DFT results

vdW-DF-cx run on K10PdPtAg2O4 (I4/mmm) (remark: doubtful: it includes the strain energy of another functional's geometry) finished: ΔH_mix relative to K5PtAgO2 (P4/mmm) and K5PdAgO2 (P4/mmm) = -0.102 meV/atom